Calculated properties

| Compound | Case | Theory | Remark | Result |
|---|---|---|---|---|
| amorphous SiO₂ with a surface OH concentration of 4.1 × 10¹⁴ cm⁻² | etch step (*O)SiF3 + Cl2(g) → *OCl + SiClF3(g) (Cl2 breaking the last Si-O back bond; once the site has reacted with 2 HF), initial d(Si-F) = 1.56, 1.57, 1.57 Å and d(Si-O) = 1.60 Å at the reacting Si, 1.60 Å bond broken, cell area 1.45 nm² | HSE06-D3(BJ)//r2SCAN+rVV10 | one patch of a glass that a learned potential made; one site of one small amorphous model; the surface is metastable, as it has a lower form | calculated gap of the thin slab with its surface states (before the step) 7.53 eV; highest occupied level of the slab (before the step, relative to vacuum) -9.13 eV; lowest unoccupied level of the slab (before the step, relative to vacuum) -1.60 eV |
| β-Si₃N₄(101̄0) surface with 4.5 NH₂ groups and 4.5 NH groups per nm² | etch step (*N)3SiF + HF(g) → (*N)2SiF2 + *NH (HF breaking the Si-N back bond), 1.32 nm² surface cell | HSE06-D3(BJ)//r2SCAN+rVV10 | - | calculated gap of the thin slab with its surface states (before the step) 4.86 eV; highest occupied level of the slab (before the step, relative to vacuum) -5.67 eV; lowest unoccupied level of the slab (before the step, relative to vacuum) -0.81 eV; calculated gap of the thin slab with its surface states (at the transition state) 5.02 eV; calculated gap of the thin slab with its surface states (with the products adsorbed) 4.75 eV |
| H/Ge(100)-(2×1) with H-Ge-Ge-H dimers | etch step (*Ge)2(*GeH)Ge(OH) + H2O(g) → (*Ge)(*GeH)Ge(OH)2 + *GeH (H2O breaking the Ge-Ge back bond), 1.28 nm² surface cell | HSE06-D3(BJ)//r2SCAN+rVV10 | its k-points omit Γ, so the gap may be too wide | calculated gap of the thin slab with its surface states (before the step) 1.75 eV; highest occupied level of the slab (before the step, relative to vacuum) -5.12 eV; lowest unoccupied level of the slab (before the step, relative to vacuum) -3.37 eV; calculated gap of the thin slab with its surface states (at the transition state) 1.62 eV; calculated gap of the thin slab with its surface states (with the products adsorbed) 1.79 eV |
| F/Si(100)-(2×1) with F-Si-Si-F dimers | etch step (*Si)2(*SiF)SiF + NF3(g) → (*Si)(*SiF)SiF2 + *Si(NF2) (NF3 breaking the Si-Si back bond), 1.18 nm² surface cell | r2SCAN+rVV10 | its k-points omit Γ, so the gap may be too wide | calculated gap of the thin slab with its surface states (before the step) 1.43 eV |
| clean AlN(0001)-2×2 with Al adatoms | reaction Zn(C2H5)2(g) → ZnC2H5* + C2H5* (dissociative adsorption; ZnC2H5 goes to the Al adatom and C2H5 to the Al rest atom) at an adatom and the nearest rest atom (bare Al and bare Al), 1.00 nm² cell | HSE06-D3(BJ)//r2SCAN+rVV10 | its k-points omit Γ, so the gap may be too wide | calculated gap of the thin slab with its surface states (before the step) 1.88 eV; highest occupied level of the slab (before the step, relative to vacuum) -4.65 eV; lowest unoccupied level of the slab (before the step, relative to vacuum) -2.78 eV; calculated gap of the thin slab with its surface states (with the products adsorbed) 1.39 eV |
| (100)-oriented Si₀.₅Ge₀.₅ with a 2×1 surface whose dimer atoms each carry one H | etch step H2O2(g) → H2O (near the surface, with no covalent bond to it) + O (on the site's neighbour Si and a further Si), with the surface's Si-Si parted (the first reaction of H2O2 near the Ge-Si back bond of (*Ge)(*Si)(*SiH)GeH), near the site: one Si that starts bonded to Si at 2.34, Si at 2.36, Si at 2.39 and Ge at 2.40 Å, 1.22 nm² cell | r2SCAN+rVV10 | its k-points omit Γ, so the gap may be too wide; one random arrangement of the alloy | calculated gap of the thin slab with its surface states (before the step) 1.68 eV; calculated gap of the thin slab with its surface states (at the transition state) 0.97 eV; calculated gap of the thin slab with its surface states (with the products adsorbed) 1.79 eV |
| amorphous Si₂N₂O with 1.7 × 10¹⁴ NH₂/cm², 3.4 × 10¹⁴ OH/cm² and 3.4 × 10¹⁴ NH/cm² | etch step (*N)(*O)2Si(NH2) + HF(g) + NH3(g) → (*N)(*O)SiF(NH2) + *OH + NH3(g) (HF breaking the Si-O back bond, with NH3 as the proton's relay), Si site, starting coordination 2 O (1.63, 1.64 Å) + 2 N (1.71, 1.72 Å), rupture of the 1.63 Å bond, lateral cell area 1.18 nm² | r2SCAN+rVV10 | its edge-sharing tetrahedra may be unusually reactive; one patch of a glass that a learned potential made; one site of one small amorphous model; the surface is metastable, as it has a lower form | calculated gap of the thin slab with its surface states (after the step, with any gaseous product gone) 4.50 eV |
| adsorbate-free α-Al₂O₃(11̄02) | etch step COF2(g) → COF (on 1 Al and 1 O) + F (on 1 Al) (COF2 breaking its C-F bond), 1.22 nm² surface cell | r2SCAN+rVV10 | - | calculated gap of the thin slab with its surface states (before the step) 4.76 eV; calculated gap of the thin slab with its surface states (with the products adsorbed) 4.69 eV |